First-principles data

Compound & Symmetry & Method & ΔE$_f$ [eV per atom] \\
\hline
CaPbBi$_2$Mn$_4$Al$_2$O$_{16}$ & Pm & r2SCAN+rVV10 & -2.2 \\
Hg$_{18}$GeS$_{20}$ & P$\bar{4}$2m & r2SCAN+rVV10 & -0.2 \\